MS1 run on ZrWSi, (001) film, about 8 Å thick (on the ordered crystal's own axes) finished: N(E) within ~0.2 eV of EF = 0.655 states/eV per atom
DFT-r2SCAN run on Zr8CN2 (No. 12), (010) facet, film thickness 3.8 Å finished: N(E) within ~0.2 eV of EF = 1.240 states/eV per atom
DFT (LDA) run on PdAu2Al6 intermetallic (No. 71), (100) facet, film thickness 8.5 Å finished: N(E) within ~0.2 eV of EF = 0.444 states/eV per atom
HSE03 run on RhNi4Al5 intermetallic (No. 123), (110) facet, film thickness 8.2 Å finished: N(E) within ~0.2 eV of EF = 0.386 states/eV per atom